Simulation summary

trigonal IrAg₂CuAl₄ (space group P3m1, trigonal) / HSE / DOS within ~0.4 eV of EF: 0.211 states/eV per atom
GdAuCu4 (space group F-43m), neutral C interstitial, 24-atom cell / GGA-PBEsol / DOS within ~0.4 eV of EF: 0.425 states/eV per atom / electron spin polarization in an energy window around EF: -7.28 % / cell spin magnetic moment: 28.49 Bohr magnetons / max. atomic spin moment ms: 6.976 Bohr magnetons